Computed values

amorphous In-Ga-Zn oxide (In:Ga:Zn = 2:1:1), In atom (bonded to 5 O; 2.79 Å from the defect) at an O vacancy with one H 2.3 Å away (charge -1; as H on metal; the missing O was bonded to 1 In and 2 Ga; the metals nearest to the vacant site are Ga at 1.7 Å, In at 1.7 Å, Ga at 2.2 Å, Zn at 3.2 Å and In at 3.2 Å); r2SCAN meta-GGA (remark: not checked against measurements; a learned potential made the glass; it may ionize in a larger cell; metals trap two of the electrons, and in HSE06 such forms are almost never as stable as charge +1; without the cell's charged background, about 0.2 eV higher per unit of positive charge; with the core hole its sign may differ); initial-state In 1s binding-energy shift (relative to its element's mean in the defect-free film): 0.44 eV; initial-state In 1s binding-energy shift (relative to the same atom without the defect): 0.13 eV
a-InGaZnO4 (cooling rate 3 K/ps), In atom (bonded to 4 O and 1 H; to 5 O without the defect; 1.93 Å from the defect) at an O vacancy with one H 2.2 Å away (charge -1; as H on metal; the missing O was bonded to 1 In, 1 Ga and 2 Zn; the metals nearest to the vacant site are Ga at 1.7 Å, Zn at 1.8 Å, Zn at 2.3 Å, In at 2.4 Å and Zn at 2.9 Å); r2SCAN meta-GGA (remark: not checked against measurements; a learned potential made the glass; metals trap two of the electrons, and in HSE06 such forms are almost never as stable as charge +1; without the cell's charged background, about 0.2 eV higher per unit of positive charge; with the core hole its sign may differ); initial-state In 1s binding-energy shift (relative to its element's mean in the defect-free film): 0.11 eV; initial-state In 1s binding-energy shift (relative to the same atom without the defect): 0.35 eV
amorphous In-Ga-Zn oxide (In:Ga:Zn = 10:1:1), In atom (bonded to 6 O; to 5 O without the defect; 3.16 Å from the defect) at interstitial H (charge -1; as a hydroxyl; nearest metals Ga at 2.7 Å, Zn at 2.7 Å, In at 2.8 Å, In at 3.0 Å and In at 3.2 Å); r2SCAN meta-GGA (remark: not checked against measurements; a learned potential made the glass; it may ionize in a larger cell; metals trap two of the electrons, and in HSE06 such forms are almost never as stable as charge +1; includes a lasting rearrangement of the glass; without the cell's charged background, about 0.2 eV higher per unit of positive charge; with the core hole its sign may differ); initial-state In 1s binding-energy shift (relative to its element's mean in the defect-free film): -0.34 eV; initial-state In 1s binding-energy shift (relative to the same atom without the defect): -0.08 eV
amorphous mixed oxide of indium, gallium and zinc in the atomic proportions 4:1:1, In atom (bonded to 6 O; 2.48 Å from the defect) at interstitial H (charge -1; as a hydroxyl; nearest metals Zn at 2.5 Å, In at 2.5 Å, In at 2.7 Å, In at 2.8 Å and In at 3.0 Å); r2SCAN meta-GGA (remark: not checked against measurements; a learned potential made the glass; metals trap two of the electrons, and in HSE06 such forms are almost never as stable as charge +1; includes a lasting rearrangement of the glass; without the cell's charged background, about 0.2 eV higher per unit of positive charge; with the core hole its sign may differ); initial-state In 1s binding-energy shift (relative to its element's mean in the defect-free film): -0.05 eV; initial-state In 1s binding-energy shift (relative to the same atom without the defect): -0.02 eV
indium gallium oxide (amorphous, 2 In per 1 Ga), In atom (bonded to 5 O; to 6 O without the defect; 3.32 Å from the defect) at interstitial H (charge -1; as H on metal; nearest metals In at 1.7 Å, In at 2.7 Å, In at 2.9 Å, In at 3.3 Å and In at 3.4 Å); r2SCAN meta-GGA (remark: not checked against measurements; a learned potential made the glass; usually not the lowest form at this charge; includes a lasting rearrangement of the glass; without the cell's charged background, about 0.2 eV higher per unit of positive charge; with the core hole its sign may differ); initial-state In 1s binding-energy shift (relative to its element's mean in the defect-free film): 0.04 eV; initial-state In 1s binding-energy shift (relative to the same atom without the defect): 0.39 eV
amorphous mixed oxide of indium, gallium and zinc in the atomic proportions 3:1:1, In atom (bonded to 5 O; 3.71 Å from the defect) at an O vacancy holding one H (charge +1; as H on metal; the missing O was bonded to 3 In; nearest metals In at 2.0 Å, In at 2.1 Å, In at 2.3 Å, Zn at 2.8 Å and Ga at 3.3 Å); r2SCAN meta-GGA (remark: not checked against measurements; a learned potential made the glass; includes a lasting rearrangement of the glass; without the cell's charged background, about 0.2 eV higher per unit of positive charge; with the core hole its sign may differ); initial-state In 1s binding-energy shift (relative to its element's mean in the defect-free film): -0.05 eV; initial-state In 1s binding-energy shift (relative to the same atom without the defect): -0.09 eV
indium zinc oxide (amorphous, 5 In per 1 Zn), In atom (bonded to 6 O; 3.77 Å from the defect) at an O vacancy (charge +2; the missing O was bonded to 4 In; nearest metals In at 2.4 Å, In at 2.4 Å, In at 2.5 Å, In at 2.6 Å and Zn at 3.7 Å); r2SCAN meta-GGA (remark: not checked against measurements; a learned potential made the glass; without the cell's charged background, about 0.2 eV higher per unit of positive charge; with the core hole its sign may differ); initial-state In 1s binding-energy shift (relative to its element's mean in the defect-free film): 0.37 eV; initial-state In 1s binding-energy shift (relative to the same atom without the defect): -0.04 eV
indium gallium oxide (amorphous, 1 In per 5 Ga), In atom (bonded to 5 O; 2.65 Å from the defect) at an O vacancy (charge 0; the missing O was bonded to 1 In and 2 Ga; nearest metals Ga at 1.3 Å, Ga at 1.4 Å, In at 2.6 Å, Ga at 3.3 Å and In at 3.7 Å); r2SCAN meta-GGA (remark: not checked against measurements; a learned potential made the glass; with the core hole its sign may differ); initial-state In 1s binding-energy shift (relative to its element's mean in the defect-free film): 0.27 eV; initial-state In 1s binding-energy shift (relative to the same atom without the defect): 0.04 eV
indium zinc oxide (amorphous, 1 In per 1 Zn), In atom (bonded to 5 O; 3.33 Å from the defect) at an O vacancy holding two H (charge 0; as two H on metals; the missing O was bonded to 3 In; nearest metals In at 1.9 Å, In at 2.3 Å, In at 2.4 Å, Zn at 3.2 Å and Zn at 3.3 Å); r2SCAN meta-GGA (remark: not checked against measurements; a learned potential made the glass; includes a lasting rearrangement of the glass; with the core hole its sign may differ); initial-state In 1s binding-energy shift (relative to its element's mean in the defect-free film): -0.10 eV; initial-state In 1s binding-energy shift (relative to the same atom without the defect): -0.25 eV
indium gallium oxide (amorphous, 3 In per 1 Ga), In atom (bonded to 6 O; to 5 O without the defect; 3.68 Å from the defect) at interstitial H (charge -1; as H on metal; nearest metals In at 1.9 Å, In at 1.9 Å, In at 2.4 Å, In at 3.1 Å and In at 3.2 Å); r2SCAN meta-GGA (remark: not checked against measurements; a learned potential made the glass; usually not the lowest form at this charge; without the cell's charged background, about 0.2 eV higher per unit of positive charge; with the core hole its sign may differ); initial-state In 1s binding-energy shift (relative to its element's mean in the defect-free film): -0.54 eV; initial-state In 1s binding-energy shift (relative to the same atom without the defect): -0.18 eV
indium zinc oxide (amorphous, 2 In per 1 Zn), In atom (bonded to 5 O and 1 H; to 6 O without the defect; 2.26 Å from the defect) at an O vacancy holding one H (charge -1; as H on metal; the missing O was bonded to 3 In and 1 Zn; nearest metals In at 1.8 Å, In at 2.3 Å, Zn at 2.7 Å, In at 3.7 Å and In at 3.8 Å); r2SCAN meta-GGA (remark: not checked against measurements; a learned potential made the glass; it may ionize in a larger cell; metals trap two of the electrons, and in HSE06 such forms are almost never as stable as charge +1; without the cell's charged background, about 0.2 eV higher per unit of positive charge; with the core hole its sign may differ); initial-state In 1s binding-energy shift (relative to its element's mean in the defect-free film): 0.67 eV; initial-state In 1s binding-energy shift (relative to the same atom without the defect): 0.63 eV
amorphous mixed oxide of indium, gallium and zinc in the atomic proportions 2:3:1, In atom (bonded to 6 O; to 5 O without the defect; 3.71 Å from the defect) at interstitial H (charge -1; as a hydroxyl; nearest metals Ga at 2.1 Å, Ga at 2.3 Å, In at 2.4 Å, Zn at 2.7 Å and Zn at 3.2 Å); r2SCAN meta-GGA (remark: not checked against measurements; a learned potential made the glass; the structure isn't a minimum in HSE06; metals trap two of the electrons, and in HSE06 such forms are almost never as stable as charge +1; without the cell's charged background, about 0.2 eV higher per unit of positive charge; with the core hole its sign may differ); initial-state In 1s binding-energy shift (relative to its element's mean in the defect-free film): -0.10 eV; initial-state In 1s binding-energy shift (relative to the same atom without the defect): -0.01 eV